Computed values

| crystal | symmetry | method | result |
|---|---|---|---|
| hexagonal Ba3CaGeN4 | P-62c | r²SCAN | computed E_gap 0.69 eV |
| cubic LiTiCoGe | F-43m | r²SCAN | atomic volume 12.1 Å^3/atom |
| BaHfSe3 | Pnma | r²SCAN+rVV10 | magnetic moment per atom 0.00 Bohr magnetons per atom |
| rhombohedral CrRh4 | R-3m | r²SCAN | atomic volume 13.6 Å^3/atom |